First-principles data

When a surface O atom (bonded to H and Zn, and to Mg of the adsorbate; 0.1 Å above the adsorbate-free surface's top heavy atom) beside the adsorbed product of the step O-H* + MgCp2 → O-Mg(C5H5)* + CpH on hydroxylated w-ZnO(10$\bar{1}$0), 3.0 OH_t + 3.0 OH_b + 3.0 H$_{2}$O per nm² (0.75 nm⁻² coverage) is calculated with r2SCAN+rVV10 (remark: the product may have lower forms), the interatomic distance between bonded O and H atoms is 0.96 Å, the interatomic distance between bonded O and Zn atoms is 1.93 Å and the surface–adsorbate O–Mg bond length is 1.96 Å.

We ran optB88-vdW//rev-vdW-DF2 on the elementary step CH$_{3}$CH$_{2}$OH* → CH$_{2}$CH$_{2}$OH* + H* on Rh(111) precovered with 1.9 cyclopentadienyl groups per nm² (surface cell area 1.57 nm²) (remark: the same calculation in rev-vdW-DF2 missed its lab check on clean surfaces' barriers; it binds differently on the clean surface; the clean surface's cell may differ in width) and found that its ΔΔE_TS (covered − clean, each vs. gas phase) is 0.17 eV.

When the ligand transfer F* + AlCl(CH3)2 → Cl* + AlF(CH3)2, which hands Cl to a top Hf atom (originally bonded to 6 F; already with 1 Cl in place of as many F) on HfF$_{4}$ surface with (100) orientation (1.52 nm² surface cell) is calculated with HSE06-D3(BJ)//r2SCAN+rVV10 (remark: not checked against measurements), the pre-reaction adsorption energy, negative for a bound state is -1.76 eV, the reaction energy at infinite separation of both reactants and products is 0.34 eV, the energy of the adsorbed products relative to the separated reactants, before desorption is -1.25 eV and the desorption energy (E$_{des}$) of the gas-phase product is 1.59 eV.

When the homogeneous gas-phase protolytic reaction between RhF$_{6}$ and H$_{2}$O$_{2}$ producing Rh(OOH)F$_{5}$ and HF is calculated with r2SCAN-D4//ωB97X-D3(BJ) (remark: the same calculation in ωB97M-V missed its lab check on transition metals' reaction enthalpies; spin-contaminated; a ground state's spin is unsure; a species has a lower, rearranged form), the ΔH$_{rxn}$ at 298 K is -89.0 kJ/mol.

We ran transition-state theory on PBEsol with r2SCAN+rVV10's prefactor on a single In adatom at an A step (with a square microfacet) of Re(0001) (remark: the same calculation in r2SCAN+rVV10 missed its lab check on barriers) and found that its hop frequency per pathway along the bottom of the step at 25 °C is 5e+06 s⁻¹, its hop frequency per pathway along the bottom of the step at 100 °C is 7e+07 s⁻¹, its hop frequency per pathway along the bottom of the step at 250 °C is 1.4e+09 s⁻¹ and its hop frequency per pathway along the bottom of the step at 400 °C is 7.4e+09 s⁻¹.

When Sc-doped wurtzite ZnO with Sc on 12.5% of cation sites and charge-compensating vacancies on 6.25% of cation sites (zero external stress, random alloy modelled by one Zn$_{39}$Sc$_{6}$O$_{48}$ SQS) is calculated with HSE06 (remark: this method missed its lab check), the calculated energy gap (counting any defect levels) is 2.85 eV.

We ran transition-state theory with Eckart tunneling on ωB97M-V//ωB97X-D3(BJ) on the gas-phase protolysis Ru(CH2CHCH2)2(cod) + HI → Ru(CH2CHCH2)(cod)I + CH3CHCH2 (cod: 1,5-cyclooctadiene) (remark: this method missed its lab check on rates) and found that its log10 of the fraction of collisions leading to reaction at 100 °C (high-pressure limit) is -9.8, its log10 of the fraction of collisions leading to reaction at 200 °C (high-pressure limit) is -8.7, its log10 of the fraction of collisions leading to reaction at 300 °C (high-pressure limit) is -7.9 and its log10 of the fraction of collisions leading to reaction at 400 °C (high-pressure limit) is -7.4.

We ran r2SCAN ΔSCF on r2SCAN+rVV10 geometries on a Cl atom (in ClHf; bonded to Hf) of the adsorbed product of the step O-H* + (O)2HfCl2* → (O)3HfCl* + HCl (earlier: HfCl4 binds at O-H and loses Cl as HCl, then the grafted group loses Cl as HCl to another O-H) on OH-terminated m-HfO$_{2}$(001) (7.6 bridging OH nm⁻²) (0.95 nm⁻² coverage) (remark: its lab check passed, but had no case like this; the product may have lower forms) and found that its binding energy E$_{b}$ of the chlorine 2p3/2 level with respect to the vacuum level of the surface without adsorbates (calibrated to one measured line) is 203.57 eV.

We ran RPBE on r2SCAN geometries on the recoil ejection of TiO from the surface of initially bare TiN(100), then modified (N replaced by O: 8.4 per nm²) (kick along the outward normal to the group TiO as a whole with ligands that it shared with its neighbours, which has 2 Ti-N, 2 Ti-O and 4 O-Ti bonds to the surface and whose Ti lies 0.36 Å below the highest atom, 0.71 nm² cell at 0 K) (remark: not checked against measurements) and found that its energy required to fully detach neutral TiO without re-optimisation of either fragment is 9.19 eV.

We ran HSE06 on a B–Be defect pair (B$_\text{Ga}$–Be$_\text{i}$) in wurtzite GaN in P6$_{3}$mc, #186 (charge +1, spin 1/2, about Cs symmetry, nucleus: Ga with 4 N at 1.93 to 2.04 Å, 3.25 Å from the atom with the most spin, mean of 2 alike) (remark: this charge is never the stable one) and found that its ⁶⁹Ga quadrupolar coupling constant C$_{Q}$ is 18.3 MHz, its asymmetry of the EFG tensor is 0.68, its atomic spin population (Voronoi partitioning) is 0.007 electrons, its s-orbital spin population in the atom's PAW sphere is 0.002 electrons, its N$_{p}$↑ − N$_{p}$↓ in the atom's PAW sphere is 0.002 electrons and its d-projected spin magnetization within the atom's PAW sphere is 0.001 electrons.

When a Zn atom (bonded to 4 O; 3.48 Å from the defect) at an O vacancy holding one H (charge -1; as H on metal; the missing O was bonded to 2 In and 2 Zn; nearest metals Zn at 2.0 Å, In at 2.0 Å, Zn at 2.2 Å, In at 2.4 Å and Zn at 3.1 Å) in amorphous phase of In-Ga-Zn-O with 5:1:6 cation stoichiometry is calculated with r2SCAN (remark: such values missed their lab check; a learned potential made the glass; it may ionize in a larger cell; metals trap two of the electrons, and in HSE06 such forms are almost never as stable as charge +1; the sign means little, as η is near 1), the electric quadrupole interaction constant C_Q(⁶⁷Zn) is 17.8 MHz and the asymmetry η$_{Q}$ of the quadrupole coupling tensor is 0.98.

When Ni on La's site in hexagonal La2O3 in P-3m1 (charge +1, spin 2, about Cs symmetry, nucleus: Ni with 4 O at 1.86 to 1.93 Å, part of the defect and with the most spin) is calculated with r2SCAN on HSE06 geometries (remark: a lower, rearranged state exists), the atomic spin population (Voronoi partitioning) is 1.965 electrons.